- ordered Sr0.5Ca0.5F2 (I41/amd, No. 141): HSE computed E_g 9.17 eV
- CaP2F12 (P-4m2, No. 115): HSE computed E_g 10.34 eV
- HgLi2GeSe2S2 (C2, No. 5): HSE computed E_g 2.27 eV
- MgK2GeSe4 (I-42m, No. 121): r2SCAN+rVV10 computed E_g 2.33 eV
- ZnLi2SiTe4 (I-4, No. 82): r2SCAN+rVV10 computed E_g 1.90 eV
- BiSnTi6 (Pm-3, No. 200): GGA-PBEsol computed E_g 0.00 eV
- Zn2HgMgSe4 (I-42m, No. 121): HSE computed E_g 1.94 eV
- Sr4Sn3O10 (Cmce): r2SCANh computed E_g 4.40 eV
- VBa2O4 (P21/c, No. 14): r2SCAN+U computed E_g 1.14 eV
- ordered Hg0.75Zn0.25Te (I-42m, No. 121): HSE computed E_g 0.47 eV
- PaV3O6 (R3): r2SCAN+rVV10 computed E_g 0.29 eV
- ScO(OH) (Pmn21): HSE computed E_g 6.32 eV
- La2O (R-3m, No. 166): r²SCAN computed E_g 0.00 eV
- monoclinic Li2SO4: HSE computed E_g 8.14 eV
- Cu6I5Br (P3m1, No. 156): HSE computed E_g 2.56 eV
- PtSi3P2 (P1, No. 1): HSE computed E_g 1.02 eV